DFT results

formula, system, method, remark, result
Mo(110) (clean surface), "reaction C5H13O2Si* → C3H7* + C2H6O2Si* at a full inhibitor layer of trimethoxy(propyl)silane (bound by Si(nPr)(OMe)3 → SiC5H13O2* + CH2O* + ½ H2; 2.0 per nm²), 1.54 nm² cell", rev-vdW-DF2//r2SCAN+rVV10, r2SCAN+rVV10 missed its lab check on layers' densities and losses; other bonds change too; the products may lie far above their lowest places, ΔE_rxn (adsorbed products) 0.32 eV
the reaction O2* → 2 O* on Ru(0001) precovered with 1.3 chd per nm², "1.59 nm² cell, chd: 1,3-cyclohexadiene", RPBE//rev-vdW-DF2, not checked against measurements; an adsorbed state may be short-lived; the search may have missed a lower arrangement of the layer, reaction energy with each species adsorbed separately -3.61 eV